Task: estimate the RPBE result for Ru substituting for Si at the (103)[010] symmetric tilt grain boundary in C11b MoSi2 (one solute atom per 0.99 nm²) (remark: not checked against measurements; the solute relaxes over 1 Å off that site).
Answer: segregation energy at the most stable site, relative to a substitutional site in bulk MoSi2 (negative = favorable segregation) -2.06 eV